| Crystal | Symmetry | Case | Theory | Remark | Result |
|---|---|---|---|---|---|
| SiO2 (amorphous, Si-CH3 coverage 4.1 nm⁻²) | - | F atom (bonded to Si of the surface) of reacted BF3 (split into CH3BF2 (with CH3 from the slab, with no bond to the surface) and F (on Si)), 0.69 nm⁻² coverage | r²SCAN+rVV10 | one small patch, and a learned potential made the glass; other products may be lower | F–Si(surf) bond length 1.59 Å; vertical offset Δz from the highest non-H atom of the pre-adsorption surface -0.9 Å |
| Si (elemental silicon) | - | F–Sb defect pair (F_{i}–Sb_{Si}), defect charge 0, point group C3v | PBEsol at r²SCAN's lattice | - | F–Si bond length at the defect (64-site supercell, single k-point) 1.777 Å |
| 4H-carborundum | No. 186 | vacancy–F defect pair (Va_{C}–F_{C}), 4H structure, charge state +3, defect point group C1 | r²SCAN | - | minimum F-Si bond distance at the defect site 1.835 Å; total spin moment m_spin 0 μB |